First-principles data

r2SCAN+rVV10 run on Zr(NMe2)4 adsorbed on bare Ge(100), with buckled dimers (p(2×2)), coverage 0.78 per nm², intact finished: minimum Zr-Ge distance between adsorbate Zr and surface Ge = 3.11 angstrom, minimum N-Ge distance between adsorbate N and surface Ge = 2.00 angstrom, largest Δr(Zr–N) upon adsorption = 0.309 angstrom, largest Δr(C–N) upon adsorption = 0.030 angstrom, largest Δr(C–H) upon adsorption = -0.011 angstrom